Computed values

According to r2SCAN+D3(BJ)-ATM, S substituting for I (site 2 of 4) in RaI4 (space group P-1, No. 2) (1-in-24 replacement) has a total spin moment per cell of 1 Bohr magnetons and a maximum local spin moment of 0.315 Bohr magnetons.
At the DFT (LDA) level, AgCu2AsS4 (space group Pmn2_1, No. 31) (remark: doubtful: it includes the strain energy of another functional's geometry) shows a formation enthalpy of -0.2 eV per atom.
According to PET-OMat-S (machine-learned potential), Ru4RhNi (space group P3m1) has a C44 of 111.1 GPa, a VRH Poisson's ratio of 0.284, a longitudinal acoustic velocity (polycrystalline average) of 6.197 km s⁻¹, a polycrystalline shear wave velocity of 3.403 km s⁻¹ and an elastic-constant Debye temperature TD of 475.3 K.
At the MACE-MPA-0 (machine-learned potential) level, Sc5GaN6 (space group C2/m, No. 12) shows a minimum optical phonon frequency ω_min at the Γ point (imaginary modes negative) of 108.2 1/cm.
At the DFT (LDA) level, the fcc Ag(311) surface (4.9 Å thick) shows an electronic density of states near the Fermi level (within about 0.2 eV) of 0.308 states/eV per atom.
At the DFT-PBEsol level, the Y2CuSe(100) surface (space group Cmcm, No. 63) (7.7 Å thick) shows a specific surface energy of 1.3 J/m2.
At the r2SCAN+D3(BJ) level, Zr2I2BrCl (space group P1, No. 1) shows a calculated density of 5.222 g/cm^3, an average nearest-neighbor distance of 2.762 Å, an a-axis lattice constant of 7.189 Å, a b lattice parameter of 7.473 Å, a unit cell dimension c of 7.716 Å and a mean Cl–neighbor distance (3 nearest neighbors) of 2.671 Å.
According to TM, a (010)-cut slab of Mg3In2Ga (~14 Å thick ({110} of the parent tetragonal lattice), outermost Ga replaced by Al) has a work function Φ of 3.9 eV.
At the sX-LDA level, the (110) surface of Ba2Ti3Se8 (space group C2/m) (13.2 Å film) shows a theoretical Eg (direct) of 1.501 eV.
According to optB86b-vdW, the Ba4CuZn(101) surface (space group P4/mmm, No. 123) (11.5 Å thick) (remark: doubtful: it includes the strain energy of another functional's geometry) has a specific surface energy of 0.5 J/m2.
At the MACE-MPA-0 (machine-learned potential) level, a neutral vacant O site in SrRuO3 (space group R-3c, No. 167) (30-atom host supercell, chemical potentials taken from the elemental phases) shows an E_f of 3.5 eV.
According to hybrid DFT (HSE06), Mo2W3Al (space group Cm, No. 8) has a polycrystalline shear wave velocity of 3.138 km s⁻¹ and an elastic-constant Debye temperature TD of 417.8 K.
At the DFT-PBEsol level, the ScMnSi(001) surface (space group P4/nmm, No. 129) (13.3 Å thick) shows a specific surface energy of 1.1 J/m2.
According to DFT (LDA), double perovskite Ba2MgMoO6 has a formation enthalpy of -3.2 eV per atom.
At the PET-MAD-S 1.6 (machine-learned potential) level, BeZnSiGeAs4 (space group C2) shows a volume of 21 Å^3/atom.
At the DFT (r2SCAN) level, P substituting for C in LaCo3CuC (space group P6/mmm, No. 191) (1-in-6 replacement) shows an electronic density of states near the Fermi level (within about 0.4 eV) of 0.695 states/eV per atom.